Calculated properties

| compound | case | theory | remark | result |
|---|---|---|---|---|
| NbS2 | sheet, two layers, turned 180°, S over Nb | DFT (LDA) | - | density of states within about 0.2 eV of the Fermi energy 0.643 states/eV per atom |
| VSSe | sheet | LDA (VWN) | doubtful | density of states within about 0.2 eV of the Fermi energy 0.888 states/eV per atom |
| TiSSe | sheet, parallel bilayer, Se-on-S stacking | PBE+D3(BJ) | - | density of states within about 0.2 eV of the Fermi energy 0.245 states/eV per atom; bilayer E$_{bind}$ per unit area 0.347 J/m² |
| HfSeTe | sheet, two monolayers stacked with a 180° twist, tellurium above tellurium | PBE+D3(BJ) | - | density of states within about 0.2 eV of the Fermi energy 0.224 states/eV per atom; bilayer E$_{bind}$ per unit area 0.417 J/m² |
| Ge$_2$P$_2$Te | sheet, bilayer, 0° twist, P atop P | PBE+D3 | - | density of states within about 0.2 eV of the Fermi energy 0.265 states/eV per atom |
| tantalum disulfide | sheet | rev-vdW-DF2 | - | density of states within about 0.2 eV of the Fermi energy 0.752 states/eV per atom |
| hafnium ditelluride | sheet, parallel bilayer, Te-on-Hf stacking | DFT (LDA) | - | density of states within about 0.2 eV of the Fermi energy 0.274 states/eV per atom |
| TaSTe | sheet, 180°-twisted bilayer, S-on-Te stacking | PW91 | - | density of states within about 0.2 eV of the Fermi energy 0.767 states/eV per atom |
| cobalt dioxide | sheet, two monolayers stacked with a 180° twist, oxygen above oxygen | r2SCAN+D3(BJ) | - | density of states within about 0.2 eV of the Fermi energy 0.649 states/eV per atom; DOS spin polarization near E$_F$ -99.54 %; maximum local spin moment 0.720 μ_B; bilayer E$_{bind}$ per unit area 0.230 J/m² |
| SnSeTe | sheet | PBE+D3(BJ) | - | density of states within about 0.2 eV of the Fermi energy 0.410 states/eV per atom |
| ZrSeTe | sheet, two layers, turned 180°, Se over Te | LDA+SOC | - | density of states within about 0.2 eV of the Fermi energy 0.261 states/eV per atom |
| NbNBr | sheet, parallel bilayer, Br-on-N stacking | PBE+D3(BJ) | - | density of states within about 0.2 eV of the Fermi energy 1.237 states/eV per atom; bilayer E$_{bind}$ per unit area 0.403 J/m² |
| CoTe2 | sheet, two layers, turned 180°, Te over Te | DFT (LDA) | - | density of states within about 0.2 eV of the Fermi energy 0.626 states/eV per atom |
| GeBi2SeTe3 | sheet, two layers, parallel, Te over Se | rev-vdW-DF2 | doubtful | density of states within about 0.2 eV of the Fermi energy 0.084 states/eV per atom |
| VTe2 | sheet, two layers, turned 180°, Te over a deeper Te | PW91 | - | density of states within about 0.2 eV of the Fermi energy 0.571 states/eV per atom; DOS spin polarization near E$_F$ 6.22 %; maximum local spin moment 1.180 μ_B |
| vanadium disulfide | sheet, parallel bilayer, S-on-V stacking | DFT (LDA) | - | density of states within about 0.2 eV of the Fermi energy 0.947 states/eV per atom; maximum local spin moment 0.001 μ_B |
| NbSSe | sheet, 180°-twisted bilayer, Se-on-S stacking | DFT (r2SCAN) | - | density of states within about 0.2 eV of the Fermi energy 0.881 states/eV per atom |
| B$_2$CTe | sheet, bilayer, 0° twist, B atop B | DFT (LDA) | - | density of states within about 0.2 eV of the Fermi energy 0.210 states/eV per atom; bilayer E$_{bind}$ per unit area 0.589 J/m² |
| HfSTe | sheet, bilayer, 0° twist, S at the hollow site | PBE+D3(BJ) | - | density of states within about 0.2 eV of the Fermi energy 0.325 states/eV per atom; bilayer E$_{bind}$ per unit area 0.385 J/m² |
| TiSe2 | sheet, two layers, turned 180°, Se over Ti | DFT (LDA) | - | density of states within about 0.2 eV of the Fermi energy 0.316 states/eV per atom; bilayer E$_{bind}$ per unit area 0.250 J/m² |
| B$_2$S$_2$Te | sheet | PBE+D3(BJ) | - | density of states within about 0.2 eV of the Fermi energy 0.328 states/eV per atom |
| tantalum diselenide | sheet, bilayer, 0° twist, Se atop Se | DFT (LDA) | - | density of states within about 0.2 eV of the Fermi energy 0.816 states/eV per atom |
| NbOS | sheet, 180°-twisted bilayer, O-on-S stacking | DFT (PBE) | - | density of states within about 0.2 eV of the Fermi energy 1.188 states/eV per atom |
| VAsBr | sheet | LDA (VWN) | - | density of states within about 0.2 eV of the Fermi energy 0.999 states/eV per atom; DOS spin polarization near E$_F$ -15.33 %; maximum local spin moment 0.413 μ_B |